Simulation summary

formula & symmetry & system & theory & remark & result & measured \\
\hline
tetragonal Cu$_{2}$BeSiS$_{4}$ & I-4 & (110) slab & r2SCAN+rVV10 & a learned potential puts a cut that couldn't be used 0.14 J/m² lower & semilocal ionisation energy 5.47 eV; semilocal electron affinity 3.36 eV & - \\
Ca12Fe8HfZr7Si4O48 & P-1 & - & r2SCAN+U & - & volume 12.6 Å³/atom & - \\
zinc-blende GaP & - & - & HSE06+D3 & - & net moment 0.00 μB/atom & - \\
Ca3Ga2N4 & C2/c & - & r²SCAN & - & volume 13.7 Å³/atom & - \\
HfTi2Ge & Cmcm & (131) surface, slab: large & r²SCAN & - & adsorption energy of H by r2SCAN -1.25 eV & - \\
trigonal Mn$_{2}$Os$_{7}$ & P-3m1 & - & r²SCAN & - & shear modulus 150 GPa; Young's modulus 388 GPa & - \\
cubic Sc$_{12}$Co$_{6}$Te & Im-3 & - & r²SCAN & - & bulk modulus 77 GPa & - \\
ScGaO3 & C2/m & - & HSE & - & calculated least direct gap 5.33 eV; calculated band gap with spin-orbit coupling 5.33 eV; density 4.58 g/cm³; energy above competing phases -10 meV/atom & - \\
tetragonal Fe$_{2}$Zn$_{3}$ & I4/mmm & - & r²SCAN & - & volume 12.8 Å³/atom & - \\
zinc-blende InAs & - & - & r2SCANh & - & energy of formation -0.42 eV/atom & formation enthalpy -58.6 kJ/mol (298 K) \\
Ba2P2S6 & P21/c & - & r2SCAN+rVV10 & - & net moment 0.00 μB/atom & - \\
tetragonal Co$_{4}$Pt & I4/m & (100) slab & r2SCAN+rVV10 & - & work function 4.47 eV & - \\
Ru3Rh & P63/mmc & (0001) surface & RPBE & - & adsorption energy of CO by RPBE -1.676 eV & - \\
orthorhombic Zr$_{5}$Si$_{2}$Te$_{2}$ & Cmce & - & r²SCAN & - & energy of formation -0.98 eV/atom & - \\
HgZn3Se4 & Pmn21 & (230) surface & r2SCAN+rVV10 & - & surface energy 0.43 J/m2 & - \\
cubic Ba$_{2}$DySbO$_{6}$ & Fm-3m & - & r²SCAN & - & shear modulus 88 GPa; Young's modulus 220 GPa & - \\
tetragonal Gd$_{2}$SbO$_{2}$ & I4/mmm & - & r²SCAN & - & calculated band gap 0.00 eV & - \\
tetragonal Cs$_{3}$Mn$_{2}$Br$_{7}$ & I4/mmm & - & r2SCAN+rVV10 & - & bulk modulus 23 GPa & - \\
full-Heusler Co$_{2}$VGa & - & - & r²SCAN & - & shear modulus 108 GPa; Young's modulus 277 GPa & - \\
orthorhombic Co$_{6}$GeB$_{2}$ & Immm & isolated Ga impurity & r²SCAN & - & heat of solution of Ga -0.31 eV; heat of solution of Ga at saturation 0.07 eV; change of volume by one atom of Ga 0.2 Å³ & - \\
tetragonal BaAg$_{2}$GeS$_{4}$ & I-42m & - & r²SCAN & - & electronic permittivity by r2SCAN 6.09 & - \\
tetragonal Zr$_{2}$Nb$_{2}$Rh & I4/mmm & - & r²SCAN & - & volume 18.7 Å³/atom & - \\
monoclinic V$_{8}$Ga & C2/m & - & r²SCAN & - & volume 13.6 Å³/atom & - \\
orthorhombic CeIrSi$_{2}$ & Cmcm & - & r²SCAN & - & calculated band gap 0.00 eV & - \\